DFT results

* cubic RhCoZnGa (F-43m), In on the Ga site, 1 in 8: r2SCAN meta-GGA mean density of states in a window of roughly ±0.4 eV centred on E_F 0.491 states/eV per atom
* 2H-SnS2 (P-3m1), Bi on the Sn site, 1 in 9: r²SCAN+rVV10 (remark: doubtful) total spin magnetic moment of the cell 0.924 μ_B
* In2Al3As2Sb3 (Cm), Sn substituting for As (next to 1 Al and 3 In), 1 in 6: optB88-vdW theoretical energy gap between occupied and unoccupied states 0.000 eV
* monoclinic CuSO3 (C2/m), N on the O site (2-fold site), 1 in 18: r²SCAN+D4 total spin magnetic moment of the cell 1 μ_B, max. atomic spin moment m_s 0.622 μ_B
* Ba6CaMg, (100) film, about 10 Å thick ({110} on the underlying tetragonal axes): DFT (PBEsol) WF 2.47 eV
* monoclinic Al5P4Sb (Cm), neutral native P interstitial, 30-atom cell: r2SCAN meta-GGA greatest distance moved by any host atom 0.751 Å
* MgZnLa2Sn2 (Immm): HSE06 hybrid DFT transverse acoustic velocity v_T in polycrystalline form 2.455 km/s, Debye temperature from elastic constants 267.9 K
* InSn2, (001) film, about 7 Å thick, with Si for the outermost Sn: sX-LDA theoretical energy gap 0.00 eV
* monoclinic TiNbAl6 (C2/m): PET-OMat-S (machine-learned potential) formation enthalpy -0.41 eV/atom
* L21 TaNi2Al (110) surface, 10.5 Å film: r²SCAN+rVV10 mean density of states in a window of roughly ±0.2 eV centred on E_F 0.571 states/eV per atom
* ZrRuFeSn (F-43m), (110) surface, 6.7 Å film: r²SCAN+rVV10 (remark: doubtful) net spin moment 0.49 μB/atom
* tetragonal MgTe (100) surface (P42/mnm), 3.9 Å film: TASK ionisation energy 5.97 eV
* chalcopyrite BeGeAs2: mBJ hole conductivity effective mass (directional harmonic mean) 0.232 m_e
* monoclinic Ca2Al3Se6 (C2/m): r2SCAN meta-GGA mean density of states in a window of roughly ±0.4 eV centred on E_F 0.353 states/eV per atom, G_VRH 26.55 GPa, E_VRH 68.53 GPa, isotropic Poisson ratio (VRH) 0.290, polycrystalline longitudinal elastic wave velocity v_l 4.661 km/s, transverse acoustic velocity v_T in polycrystalline form 2.533 km/s
* KCd4P3 (R-3m), Ga substituting for Cd (3-fold site), 1 in 16: HSE06 hybrid DFT (remark: doubtful: the k-mesh, or the interpolation on it, may be too coarse) theoretical largest spacing between adjacent energy levels near the Fermi level 0.611 eV
* monoclinic YHOS (010) surface (P21/m), 5.8 Å film: SCAN+rVV10 electron affinity χ 2.02 eV
* MoFe4 (I4/mmm): WC (remark: doubtful: it includes the strain energy of another functional's geometry) formation enthalpy 0.05 eV/atom
* Sr4PbSe5 (I4/m), (100) surface, 4.9 Å film: r²SCAN+rVV10 surface energy 0.67 J/m²
* trigonal Co7Ni2 (P-31m): DFT (PBEsol) transverse acoustic velocity v_T in polycrystalline form 3.535 km/s, Debye temperature from elastic constants 537.8 K
* hexagonal Sc3Ru3Ge2Si (P-62m): vdW-DF2 mean density of states in a window of roughly ±0.2 eV centred on E_F 0.294 states/eV per atom
* Hf4Zr2FeAs2 (Amm2): r2SCAN meta-GGA mean density of states in a window of roughly ±0.4 eV centred on E_F 0.771 states/eV per atom, G_VRH 76.92 GPa, E_VRH 194.9 GPa, mixing enthalpy with respect to P-62m Zr6FeAs2 and P-62m Hf6FeAs2 30.05 meV per atom, isotropic Poisson ratio (VRH) 0.267, polycrystalline longitudinal elastic wave velocity v_l 4.736 km/s
* Zn2In3, (100) film, about 11 Å thick, with Ga for the outermost In: DFT (PBEsol) average distance from each atom to its closest neighbor 2.714 Å, geometric thickness (center to center of the outermost atoms) 8.849 Å, nearest-neighbour separation between a substitutional atom and the host film 2.753 Å
* Hf2S3Te, sheet: r2SCAN meta-GGA a-axis lattice constant 3.732 Å, length of lattice vector b 6.450 Å, geometric thickness (center to center of the outermost atoms) 3.282 Å
* V3Se4 (C2/m), (110) surface, 6.4 Å film: DFT (PBEsol) (remark: not the ground state) WF 4.73 eV